Simulation summary

compound, symmetry, method, calculated band gap [eV]
V2SiS4, Pnma, HSE06, 2.70
Cs5RbPtTe2, Pm, DD-r²SCANH with spin-orbit coupling, 3.26